* monoclinic HfO2 in P21/c, Si on Hf's site next to W on Hf's site, charge 0, spin 1, about C1 symmetry: PBEsol on HSE06 geometries total hafnium spin population 0.10 electrons, total oxygen spin population 0.49 electrons, total silicon spin population 0.01 electrons, total tungsten spin population 1.39 electrons
* ordered Hf0.5Zr0.5O2 in Pc, monoclinic, vacancy–La defect pair (V(O)–La(Hf)), ferroelectric orthorhombic phase with alternating (001) planes of Hf and Zr, q = +2, S = 1/2, at the O site neighboring 2 Hf and 1 Zr at 2.11 Å on average, near-C1 symmetry: HSE06 hybrid DFT (remark: the defect's images may have set the spin's place) total hafnium spin population -0.03 electrons, total lanthanum spin population 0.01 electrons, total oxygen spin population 1.03 electrons, total zirconium spin population -0.01 electrons